rev-vdW-DF2 + harmonic transition-state theory predicts that outward diffusion of N at the Cu(110) surface (1.8 N atoms/nm², from its most stable site 2.15 to 4.3 Å deep to that up to 2.15 Å deep) (remark: this method missed its lab check; a whole plane shifted sideways, so it may depend on the slab's size) has a decimal logarithm of the rate constant k in reciprocal seconds at 200 °C of 6.0, a decimal logarithm of the rate constant k in reciprocal seconds at 300 °C of 7.3 and a decimal logarithm of the rate constant k in reciprocal seconds at 400 °C of 8.2.

transition-state theory on r²SCAN+rVV10 predicts that the reaction Ga-O + CH3OH → Ga-OCH3 + H-O of one molecule with one Ga-O bond in non-crystalline InGaZnO4 (at one 1.86 Å bond picked as typical, with the attacked Ga bonded to 5 O, and the leaving O to 2 Ga, 1 In and 1 Zn at angles of 91°, 100° and 158° to the bond) (remark: not checked against measurements; a learned potential made the glass; other bonds change too; the search is unsure in glasses with a metal; the attacked bond doesn't fully break; no tunnelling or back reaction) has a log₁₀ of the elementary-step rate constant in s⁻¹ once the molecule has reached the bond, at 400 °C of 7.7 and a log₁₀ of the elementary-step rate constant in s⁻¹ once the molecule has reached the bond, at 900 °C of 10.0.